Calculated properties

[r2SCAN ΔSCF on r2SCAN+rVV10 geometries] amorphous Si₃N₄ surface with 4.3 NH₂ and 4.3 NH groups per nm², C atom (in C4H8O; bonded to 2 H and 2 C; one of 2 alike) of reacted butanal (inserted into a surface Si-N bond), adsorbate coverage of 0.86 per nm² (remark: not checked against measurements; one small patch, and a learned potential made the glass; the surface is metastable, as it has a lower form; other products may be lower): core-level C 1s binding-energy shift (relative to C bonded to 2 H and 2 C in gaseous butanal, a mean over 2 such atoms) = -1.93 eV, initial-state part of the C 1s shift (relative to C bonded to 2 H and 2 C in gaseous butanal, a mean over 2 such atoms) = -0.77 eV, final-state (screening) part of the C 1s shift (relative to C bonded to 2 H and 2 C in gaseous butanal, a mean over 2 such atoms) = -1.16 eV
[LDA] rock salt ZnO with Li on 25% of the cation sites and Ga on 25% of the cation sites, stress-free, one quasi-random Zn24Li12Ga12O48 cell (remark: the same calculation in r2SCAN+rVV10 missed its lab check): E − Ewz = 23.0 meV per formula unit
[r2SCAN] amorphous In-Ga-Zn-O (In:Ga:Zn = 1:4:1), Zn atom (bonded to 5 O; 3.00 Å from the defect) at interstitial H (charge +1; as a hydroxyl; nearest metals Ga at 2.4 Å, Ga at 2.4 Å, Ga at 2.8 Å, Zn at 3.0 Å and Ga at 3.1 Å) (remark: not checked against measurements; a learned potential made the glass; without the cell's charged background, about 0.2 eV higher per unit of positive charge; with the core hole its sign may differ): Zn 1s XPS binding energy shift (initial-state approximation) referenced to the mean of all Zn sites in the defect-free film = -0.08 eV, initial-state ΔBE(Zn 1s) vs. the same atom without the defect = 0.03 eV
[r2SCAN+rVV10] surface-fluorinated monoclinic ZrO₂(1̄11) (F coverage: 18.0 atoms/nm²), reaction Zr(PEt3)* + PEt3(g) → Zr(PEt3)2* at a top Zr atom (originally bonded to 6 F; already out on the surface, 6.4 Å from its lattice site), rebuilt surface geometry, in-plane cell area 1.33 nm² (remark: not checked against measurements; a state may be metastable; crowded by its periodic images; the surface has many rebuilt forms, and lower ones may exist; the surface is metastable, as it has a lower form): reaction energy of the ligand's uptake = -1.61 eV
[HSE06 on r2SCAN geometries] Mn-substituted ZnO (P63mc, Zn-site dopant fraction 2.78%, dopant concentration 1.2×10²¹ cm⁻³), without spin-orbit coupling, periodic arrangement of neutral dopant atoms, undoped bulk r2SCAN cell dimensions (remark: not checked against measurements): change in CBM energy due to doping, with the host atom cores as reference = 0.028 eV, unfolded weight at the conduction band edge Ec = 99 %, proportion of the CBM wavefunction residing on Mn = 1.1 %, CBM spin splitting (minority − majority) = 0.035 eV
[HSE06 (partly with r2SCAN force constants) + T-matrix and Boltzmann transport] 4H-SiC, Rh_C, 4H, C(k) site, q = -1, off-center Rh, no phonon-carrier scattering, n_def = 1×10²⁰ cm⁻³, orientational average (remark: the same calculation in r2SCAN missed its lab check on dopants that give free carriers; the defect's scattering is probably a little low; from a small supercell, whose images affect the defect strongly): lattice thermal conductivity κL at room temperature including only the force-constant perturbation of the defect = 258 W/mK
[LAK on r2SCAN geometries] amorphous oxide of In and Ga in the atomic ratio 1:5, Ga atom (bonded to 4 O; 2.40 Å from the defect) at interstitial H (charge +1; as a hydroxyl; nearest metals Ga at 2.4 Å, In at 2.6 Å, Ga at 2.7 Å, Ga at 2.9 Å and Ga at 3.0 Å) (remark: such values missed their lab check; a learned potential made the glass): nuclear quadrupole coupling constant C_Q of ⁷¹Ga = 15.5 MHz
[LC-ωPBE-D3(BJ)/SMD//B3LYP-D4] aqueous reaction of OH⁻ and N(CH₃)₄⁺ with Si(NH₂)(OH)₂-NHSiH₃ (a model cluster for Si3N4) that breaks the Si–N bond, 3 additional explicit water molecules, 1 M preassociated etchant, associative pathway (remark: this method missed its lab check; the change with temperature is unreliable; probably overstates the barrier, as another protonated group would leave first; ωB97M-V's Si-N barriers are far below those from measured etch rates): base-10 logarithm of the per-bond Eyring rate in s⁻¹ at 80 °C and a pre-associated etchant concentration of 1 mol L⁻¹ = 3.4
[r2SCAN+rVV10//rev-vdW-DF2] TiCl4 adsorbed on Al-terminated γ-TiAl(110) precovered with 8.8 CH3 per nm², cell cross-section 1.37 nm^2 (remark: the same calculation in rev-vdW-DF2 missed its lab check on clean surfaces; the surface itself rearranges; the layer rearranges into a higher form than its reference, and a lower one may exist; the layer has a lower arrangement that the search missed; the search may have missed a lower arrangement of the layer; may include a further rebuilding of the surface; the layer is metastable; the slab's lower magnetic state isn't used): ΔE_ads (negative for stable adsorption) = -1.73 eV, ΔE_ads relative to the clean surface (positive = weaker adsorption) = 0.90 eV
[PBEsol] monoclinic HfO₂ (P2₁/c), As_O, As relaxed away from the three-coordinate oxygen site, resembling a vacancy–interstitial complex, +5 charge state: d(As–O) for the 4th closest O atom among the neighbours of As and of its initial site = 2.10 Å, As–O stretching force constant for the 4th nearest O among the neighbors of As and of its initial site = 0.6 eV/Å², shortest As–Hf distance among the neighbors of As and of its initial site = 2.67 Å, As–Hf bond-stretching force constant (closest Hf atom among the neighbours of As and of its original site) = 9.1 eV/Å², interatomic distance from As to its 2nd nearest Hf among the neighbours of As and of its original site = 3.09 Å, spring constant for stretching between arsenic and the 2nd closest hafnium atom adjacent to it or to its initial position = 4.1 eV/Å²
[TASK on r2SCAN geometries] Si:Pb (Fd-3m, [Pb] = 3.9×10²⁰ cm⁻³, 0.781% of Si sites), without spin-orbit coupling, periodic arrangement of neutral dopant atoms, undoped bulk r2SCAN cell dimensions (remark: not checked against measurements): electron–dopant coupling strength (RMS matrix element × cell volume, Δk = 0.58 Å⁻¹, 0.04 eV from the CB edge) = 37 eV Å³
[DD-r2SCAN] hexagonal La2O3 (P-3m1), Sc on La's site next to a vacancy of La, in the lowest form on its migration path (remark: a rival form or path lies close; not checked against measurements): lowest eigenvalue of the elastic dipole tensor in charge state -3, with the Fermi level at the VBM (positive for lattice expansion) = -1.8 eV, median eigenvalue of Pij for q = -3 and EF = Ev (positive = lattice expansion) = 1.9 eV, highest principal component of the elastic dipole tensor, P_max (charge state -3, Fermi level at the valence band maximum, positive for expansion of the host) = 2.1 eV
[r2SCAN] amorphous In-Ga-Zn-O (In:Ga:Zn = 1:1:4), O atom (bonded to 1 In and 2 Ga; 3.58 Å from the defect) at interstitial H (charge -1; as H on metal; nearest metals Zn at 1.8 Å, Ga at 1.8 Å, Zn at 2.2 Å, Zn at 2.5 Å and Zn at 2.7 Å) (remark: not checked against measurements; a learned potential made the glass; usually not the lowest form at this charge; without the cell's charged background, about 0.2 eV higher per unit of positive charge; with the core hole its sign may differ): O 1s XPS binding energy shift (initial-state approximation) referenced to the mean of all O sites in the defect-free film = -0.12 eV, initial-state ΔBE(O 1s) vs. the same atom without the defect = -0.11 eV
[r2SCAN] cubic Rh (Fm3̄m), brittle cleavage along a (111) sheet of Te solutes occupying Rh lattice sites, 1 Te per 4 primitive in-plane unit cells (planar density 4.0 × 10¹⁴ cm⁻²), electrically neutral cell, cleaved between layers initially 2.19 Å apart, Te on the relaxed fracture surface: Bader charge on Te = 0.22 e, closest Te-Rh contact = 2.587 Å, z(Te) − z(topmost host atom) = 0.85 Å
[ωB97M-V/C-PCM//B3LYP-D4] the aqueous cleavage of the Si-O bond of Si(OSiH3)(OH)2-OSiH3 (a cluster model of SiO2) by H3PO4, no further explicit waters, etchant at 1 mol/L, associative path (remark: this method missed its lab check): ΔG of the reactant complex vs. separated reactants (25 °C) = 16.1 kJ/mol, Gibbs free energy of the first transition state (Si-O bond formation and H transfer) relative to the separated reactants at 25 °C = 76.5 kJ/mol, G_rel of the intermediate (adduct, 25 °C, separated reactants as reference) = 62.1 kJ/mol, relative Gibbs energy of the post-reaction complex (25 °C, separated reactants as zero) = 28.3 kJ/mol
[LAK on r2SCAN geometries] amorphous oxide of In and Zn in the atomic ratio 2:1, O atom (bonded to 4 In; 3.50 Å from the defect) at interstitial H (charge -1; as H on metal; nearest metals In at 1.9 Å, In at 2.0 Å, Zn at 2.5 Å, Zn at 2.8 Å and In at 3.0 Å) (remark: such values missed their lab check; a learned potential made the glass; usually not the lowest form at this charge): C_Q (e²qQ/h) of ¹⁷O = 1.26 MHz
[optB88-vdW//rev-vdW-DF2] the reaction cyclo[C(CHCH2)CCCHCH]* → cyclo[C(CHCH)CCCHCH]* + H* on Al-terminated NiAl(100) (remark: not checked against measurements): reaction energy with each species adsorbed separately = -0.31 eV
[PBEsol ΔSCF on r2SCAN+rVV10 geometries] bare Mo(110) surface, O atom (bonded to 3 Mo of the surface; one of 2 alike) of reacted SO2 (split into 2 × O (on Mo) and S (on Mo)), adsorbate coverage of 0.89 per nm² (remark: other products may be lower): O 1s binding energy (referenced to the Fermi level, calibrated to one measured line) = 530.47 eV
[r2SCAN] α-Al₂O₃ (R3̄c), (Ca_Al–Hᵢ) defect complex, in the q = 0 charge state: net atomic charge from Bader analysis for one O atom 0.9 Å from the center of the defect = -1.54 e, average net Bader charge of 2 aluminum atoms at a distance of 2.0 Å from the defect centre = 2.50 e, net atomic charge from Bader analysis for one O atom 2.0 Å from the center of the defect = -1.64 e, net atomic charge from Bader analysis for one O atom 2.3 Å from the center of the defect = -1.62 e, net atomic charge from Bader analysis for one O atom 2.4 Å from the center of the defect = -1.64 e, net atomic charge from Bader analysis for one O atom 2.6 Å from the center of the defect = -1.67 e
[LAK on r2SCAN geometries] amorphous oxide of In and Ga in the atomic ratio 1:1, O atom (bonded to 2 In and 2 Ga; 3.62 Å from the defect) at interstitial H (charge +1; as a hydroxyl; nearest metals In at 2.5 Å, Ga at 2.5 Å, Ga at 2.7 Å, Ga at 3.1 Å and Ga at 3.1 Å) (remark: such values missed their lab check; a learned potential made the glass; includes a lasting rearrangement of the glass): C_Q (e²qQ/h) of ¹⁷O = -2.02 MHz
[HISS] O interstitial near the amorphous HfO₂/amorphous Al₂O₃ interface, on the a-Al₂O₃ side, 5.1 Å from interface 2, bonds: 2 O at charge +2, 3 Al at charge -2 (remark: one site in one model; a metastable level in HSE06; the glass itself may hold the carrier; includes a wider rearrangement of the stack; the defect moves or rebonds away from this site; not converged with the cell's size; the same calculation in HSE06 missed its lab check): Fermi level above the amorphous HfO₂ VBM at which charge states -1 and -2 have equal formation energy = 0.83 eV
[ωB97M-V/SMD//B3LYP-D4] aqueous cleavage of the Si-O bond of Si(OH)3-OPO(OH)2 (a cluster model of phosphosilicate glass) by F⁻ with NH4⁺, 3 additional explicit water molecules, 1 M preassociated etchant, associative pathway (remark: this method missed its lab check): ΔG of the reactant complex vs. separated reactants (25 °C) = -28.1 kJ/mol, ΔG_TS1 relative to the sum of the isolated reactants (Si–F bond making, T = 25 °C) = 4.0 kJ/mol, G_rel of the intermediate (adduct, 25 °C, separated reactants as reference) = -36.4 kJ/mol, relative free energy of TS2 at 25 °C (Si-O cleavage, separated reactants taken as zero) = -26.2 kJ/mol, relative Gibbs energy of the post-reaction complex (25 °C, separated reactants as zero) = -44.3 kJ/mol
[ωB97M-V/SMD//B3LYP-D4] acid hydrolysis of the Cd–Se bond in the CdSe cluster model Cd(OH)(H₂O)₂-SeH by aqueous H₃O⁺, hydrolysis in 1 M etchant with 3 extra explicit solvent waters (remark: this method missed its lab check; a structure keeps a stray imaginary mode; includes the metal's uptake of water; the metal may hold too few waters): Gibbs energy of the transition state relative to the separated reactants (2 Cd-O bonds form and Cd-Se breaks, 25 °C) = -7.8 kJ/mol
[rev-vdW-DF2] otherwise H-terminated Si(110), band of the Si-H stretch of SiH bonded to three Si (2 modes per cell) at the reacting site after the step PH3(g) → PH2* + H* (at two bonded surface atoms (bare Ge and bare Ge)), supercell cross-section 1.3 nm² (remark: the product may have lower forms): ω_harm (intensity-weighted mean) = 2092 cm⁻¹